| formula | case | method | remark | result |
|---|---|---|---|---|
| AbA/BaB/AbA-stacked 3-layer WS2 | stacking order: bottom → top, anions: uppercase | optB86b-vdW | not checked against measurements | valence band edge E_v relative to the vacuum above the top surface -5.415 eV; conduction band edge with respect to the vacuum level above the slab -4.189 eV |
| cubic BAs | point defect Ge_As, charge -1, defect conc. 1E20 cm-3, w/o free-carrier scattering | r²SCAN + T-matrix and Boltzmann transport | this method missed its lab check on dopants that give free carriers; the change in the bonds probably reaches beyond the atoms calculated | average rate of phonon scattering by defects at 1.5 THz from bond-stiffness changes alone 0.0032 ns⁻¹; average rate of phonon scattering by defects at 2 THz from bond-stiffness changes alone 0.010 ns⁻¹; average rate of phonon scattering by defects at 3 THz from bond-stiffness changes alone 0.074 ns⁻¹; average rate of phonon scattering by defects at 4 THz from bond-stiffness changes alone 0.85 ns⁻¹; average rate of phonon scattering by defects at 6 THz from bond-stiffness changes alone 5.1 ns⁻¹; average rate of phonon scattering by defects at 8 THz from bond-stiffness changes alone 4.2 ns⁻¹ |
| gaseous ZrF3(CO) | name: carbonyltrifluorozirconium | ωB97M-V//ωB97X-D3(BJ) | not checked against measurements | adiabatic electron affinity E_ea 1.59 eV |
| Si | point defect Ti_i, charge state +1, total spin 3/2, approximate point group Td (-43m) | r²SCAN on HSE06 geometries | - | spin population summed over all Si atoms 1.53 electrons; spin population summed over all Ti atoms 1.47 electrons |
| clean AlN(10-10) | C atom (bonded to 2 H, C and S) of intact adsorbed EtSH, areal coverage of 1.08 per square nanometer | PBEsol ΔSCF on r²SCAN+rVV10 geometries | its lab check passed, but had no case like this; at best metastable, as a reacted form is lower | BE(C 1s) relative to E_vac of the surface prior to adsorption (single-line experimental calibration) 290.93 eV |
| free-standing (100) slab of monoclinic (P21/c) ZrO2 with 12 cation layers | nothing adsorbed on either face | r²SCAN on r²SCAN+rVV10 geometries | not checked against measurements | surface energy (mean of both faces) 1.73 J/m^2; ΔE_tot w.r.t. the bulk P21/c phase 249.1 meV per cation; absolute electrostatic potential energy difference between the vacuum regions on either side of the slab 0.02 eV |
| regular zinc-oxygen bond near the interface of amorphous Al2O3 on amorphous InGaZn4O7 | 0.2 Å into the amorphous Al2O3 from interface 1, total charge 0, reaction: among the atoms of Zn-O + HF, a step that breaks Zn-O, O-H, O-Al, Al-O, Al-O, Al-O, Al-O and F-H and forms Ga-O, O-Al, O-Al, O-Al, Al-O, Al-F, Al-O, Al-O, Al-O, Al-F, Al-O and O-H | HISS | one path at one site in one model; an end point may not be fully relaxed; may include a change elsewhere in the stack; the path dips below its start; the products have a lower arrangement; not checked against measurements | E_FS − E_IS -0.77 eV |
| amorphous InGaZnO4 quenched at 270 K/ps | O atom (bonded to 3 In; 3.49 Å from the defect) at interstitial H (charge -1; as a hydroxyl; nearest metals Ga at 2.3 Å, Ga at 2.8 Å, In at 3.3 Å, In at 3.3 Å and In at 3.6 Å) | LAK on r²SCAN geometries | such values missed their lab check; a learned potential made the glass; metals trap two of the electrons, and in HSE06 such forms are almost never as stable as charge +1 | C_Q(¹⁷O) 4.58 MHz |
| dissociative electron attachment to gas-phase SbOBr2 yielding SbOBr⁻ + Br | - | CCSD(T)//ωB97X-D3(BJ) | not checked against measurements | thermochemical threshold at 0 K -0.95 eV |
| clean (0001) facet of Ru | MoO2Cl2 adsorbed on a full inhibitor layer of butanethiol (bound by BuSH → C4H9S* + ½ H2; 5.7 per nm²), surface cell area 1.57 nm², p = 10 Pa | transition-state theory on rev-vdW-DF2//r²SCAN+rVV10 | not checked against measurements; it binds more strongly between the inhibitors; rates may be too high at low temperature; with estimated vibrations | log10 of the equilibrium fractional coverage of the molecular (non-dissociated) precursor state at 400 °C, ignoring its reactions -9.1 |
| aqueous cleavage of the Si-O bond of Si(OH)3-OPO(OH)2 (a cluster model of phosphosilicate glass) by F⁻ | explicit solvation by 3 further H2O, 1 mol dm⁻³ etchant, by an associative mechanism | DLPNO-CCSD(T)/CBS//B3LYP-D4 plus ωB97M-V/SMD solvation | this method missed its lab check | overall free-energy barrier ΔG‡ (25 °C, largest climb from the reactants or any earlier minimum) 32.6 kJ/mol; log10 of the per-bond transition state theory rate in s⁻¹ at 25 °C in 1 M etchant 7.1 |
| the reaction CHCC(C)CHCHC* → CHCCCHCHC* + C* on Ir(211) | - | rev-vdW-DF2 | not checked against measurements | reaction energy at infinite separation of the adsorbed species -0.19 eV |
| wurtzite GaN with Ca on 8.33% of the cation sites and Zr on 8.33% of the cation sites | stress-free, one quasi-random Ga40Ca4Zr4N48 cell, uniform polarization reversal through the layered hexagonal structure | DFT-LDA | not checked against measurements | activation barrier for ferroelectric switching 324.8 meV per formula unit; total energy change on polarization reversal with the dopant configuration frozen 12.9 meV per formula unit; P_s = ΔP/2 along the c axis 125.1 μC cm⁻² |
| amorphous multicomponent oxide with In, Ga and Zn cations in a mole ratio of 4:1:1 | O atom (bonded to 3 In; 3.35 Å from the defect) at an O vacancy holding one H (charge -1; as H on metal; the missing O was bonded to 3 In and 1 Ga; nearest metals In at 1.6 Å, In at 1.7 Å, In at 2.5 Å, In at 3.3 Å and In at 3.4 Å) | LAK on r²SCAN geometries | such values missed their lab check; a learned potential made the glass; it may ionize in a larger cell; metals trap two of the electrons, and in HSE06 such forms are almost never as stable as charge +1 | C_Q(¹⁷O) 4.76 MHz |
| product complex of the gas-phase reaction Si(CH3)3(N(CH3)2) + HOSiH2OSiH2OH → Si(CH3)3(OSiH2OSiH2OH) + HN(CH3)2 | singlet; path: proton relay through the neighboring OH; second reactant: a molecular model of a pair of neighbouring silanols; surface modeled: silica | ωB97X-D3(BJ) | - | entropy relative to the separated reactants at 298 K and 1 bar -190.8 J/(mol K); sum of Hirshfeld atomic charges Σq over the fragment from reactant 1 0.25 e |
| gas-phase ion-pair formation e⁻ + SnMe(NH2) → SnMe⁺ + NH2⁻ + e⁻ | - | r²SCAN-D4//ωB97X-D3(BJ) | not checked against measurements | thermochemical threshold at 0 K 9.46 eV |